Simulation summary

Calculations on FeNiSi2 (Pmn21) (-3% biaxial strain in the (001) plane) with GGA-PBEsol yield a volume of 11.2 Å³/atom. Calculations on an atomically thin sheet of MoVS3Te with GGA-PBEsol yield a DOS within ~0.2 eV of E_F of 0.680 states/eV per atom. Calculations on Ge2Bi2SeSTe3 (Cm) (at 2 GPa) with GGA-PBEsol yield a longest Ge–neighbour distance in the first coordination sphere of 3.081 Å and a change in cell volume of -4.898 %. Calculations on GaAlNP (P3m1) (biaxial ε_∥ = -0.8%, (0001) plane) with GGA-PBE (remark: without LO-TO splitting) yield a top zone-centre optical mode of 678 cm-1. With MACE-MPA-0 (machine-learned potential), we obtain for MnCoO2 (I41/amd) a polycrystalline shear modulus in the Voigt-Reuss-Hill approximation of 58.93 GPa, an isotropic Young's modulus in the Voigt–Reuss–Hill (VRH) scheme of 156.8 GPa, a C11 of 202.8 GPa, a C12 of 127.8 GPa, a C13 of 122.3 GPa and a C33 of 234.8 GPa. With PW91, we obtain for NiAgAl2 (R3m) (biaxial ε_∥ = -1.5%, (0001) plane) a volume of 14.7 Å³/atom. With PBE+D3(BJ), we obtain for TiS2 (P-3m1) (-1.2% uniaxial strain along [1-100]) a DOS within ~0.2 eV of E_F of 0.185 states/eV per atom, an average v_F of 3.464 10⁵ m/s, a strain energy of 1.129 meV atom⁻¹ and an axial stress under uniaxial loading (tensile positive) of -1.682 GPa. With GGA-PBE, we obtain for TiTa2NbN4 (R3m) a volume of 10.5 Å³/atom. Calculations on RuRhCo2 (R-3m) with MACE-MPA-0 (machine-learned potential) yield a polycrystalline shear modulus in the Voigt-Reuss-Hill approximation of 128.0 GPa, an isotropic Young's modulus in the Voigt–Reuss–Hill (VRH) scheme of 324.1 GPa, a C11 of 454.2 GPa, a C12 of 170.0 GPa, a C13 of 115.0 GPa and a C33 of 384.6 GPa. With GGA-PBE, we obtain for In3Ga (Cmmm) (at 1 GPa) a volume of 24.8 Å³/atom. With MACE-MPA-0 (machine-learned potential), we obtain for SrInGe (Pnma) (uniaxially strained by +2% along [100]) a strain energy of 1.657 meV atom⁻¹ and an axial stress under uniaxial loading (tensile positive) of 0.941 GPa. Calculations on In7AlP3Sb5 (P3m1) with PET-OMat-S (machine-learned potential) yield a lowest optical phonon frequency at Γ (imaginary shown as negative) of 18.24 cm-1. Calculations on GaAl3N4 (P-43m) (at 16 GPa) with CHGNet 0.3.0 (machine-learned potential) (remark: without LO-TO splitting) yield a top zone-centre optical mode of 716 cm-1. With GGA-PBE, we obtain for B2 GdCu (remark: without LO-TO splitting) a top zone-centre optical mode of 124 cm-1. With r²SCAN, we obtain for MoVSe4 (P-6m2) a DOS within ~0.2 eV of E_F of 0.083 states/eV per atom, a spin polarisation of the electronic states near the Fermi level of -42.65 % and a largest single-site spin moment (m_max) of 1.092 Bohr magnetons. Calculations on Al3PAsSb (P3m1) (uniaxially strained by -2% along [11-20]) with GGA-PBE yield a volume of 24.4 Å³/atom. Calculations on B2PN (P-4m2) with GGA-PBEsol yield a θ_D from elastic constants of 1305 K. With GGA-PBEsol, we obtain for Cu2ZrPd (P4/mmm) a DOS within ~0.2 eV of E_F of 0.800 states/eV per atom and an average v_F of 3.558 10⁵ m/s. Calculations on Mg23Gd6C (Fm-3m) with PBE+U yield a magnetization M of 1.50 μ_B/atom. Calculations on Er3CoZn10 (Immm) with GGA-PBE yield a ΔE_f of -0.30 eV atom⁻¹. Calculations on Ba2PTaO6 (Fm-3m) with HSE06@PBE yield a computed energy gap of 3.09 eV. Calculations on Al4AsPSb2 (Pm) with GGA-PBE yield a computed minimum direct band gap of 0.790 eV. Calculations on Hf3Si3N8 (Pm) with GGA-PBE yield an electron effective mass of 0.62 m_e. Calculations on an atomically thin sheet of YTeI with r²SCAN (remark: doubtful) yield a conduction band minimum below the vacuum level of 4.12 eV. Calculations on an atomically thin sheet of Hf3Se5S with TPSS yield an IP of 5.76 eV. Calculations on NbFe2Al (Fm-3m) (in the VFe2Al lattice) with GGA-PBE yield a magnetization M of 0.00 μ_B/atom. Calculations on BaMg2 (P63/mmc) with revPBE yield a DOS within ~0.4 eV of E_F of 0.813 states/eV per atom. Calculations on In3Li5O4 (C2/m) (pressure: 5 GPa) with GGA-PBEsol yield a DOS within ~0.4 eV of E_F of 0.121 states/eV per atom. With GGA-PBEsol, we obtain for InAlSn2O6 (R3) (-1% biaxial strain in the (0001) plane) a volume of 12.2 Å³/atom. With PET-OMat-S (machine-learned potential), we obtain for In4ScAlN6 (P3m1) (pressure: 5 GPa) a lowest optical phonon frequency at Γ (imaginary shown as negative) of 47.29 cm-1. With PBEsol+D3, we obtain for scheelite-type NaO4I a lowest optical phonon frequency at Γ (imaginary shown as negative) of 97.19 cm-1. Calculations on CuInCl4 (R-3m) with MACE-MPA-0 (machine-learned potential) yield a ΔE_f of -0.76 eV atom⁻¹.